Within GGA-PBEsol, Li5O4Tl (P2/m) is found to have a VRH shear modulus G of 44.82 GPa, a modulus of elasticity (Hill average) of 115.3 GPa, a ν (Hill average) of 0.287, a longitudinal sound speed in the polycrystalline material of 5.374 km s⁻¹ and a vt (polycrystal) of 2.939 km s⁻¹.

Within r2SCAN+rVV10, GePt2 (P6_3/mmc) is found to have a ΔEf of -0.21 eV per atom.